gas-phase adduct of MoCl₄ with Si₂H₆ preceding the silylation step that forms Mo(SiH₃)Cl₃ and SiH₃Cl, triplet by r2SCAN-D4//ωB97X-D3(BJ) (remark: not checked against measurements) → H(298 K) − ΣH(free reactants, 298 K) -9.1 kJ mol⁻¹
the reactant complex of the gas-phase insertion MoO2Cl2 + SiCl2 → MoO2(SiCl3)Cl, singlet by PW6B95-D3(BJ)//ωB97X-D3(BJ) (remark: not checked against measurements) → H(298 K) − ΣH(free reactants, 298 K) -50.2 kJ mol⁻¹
reactant-complex minimum on the gas-phase potential energy surface for the oxidative addition CuI + NH₃ → CuH(NH₂)I, singlet by PW6B95-D3(BJ)//ωB97X-D3(BJ) (remark: not checked against measurements) → H(298 K) − ΣH(free reactants, 298 K) -142.8 kJ mol⁻¹
the product complex of the gas-phase reaction MoF6 + Si(NH2)4 → Mo(NH2)F5 + SiF(NH2)3, singlet; second reactant: a molecular model of an amino group; surface modeled: silicon nitride by PW6B95-D3(BJ)//ωB97X-D3(BJ) (remark: not checked against measurements) → H(298 K) − ΣH(free reactants, 298 K) -114.5 kJ mol⁻¹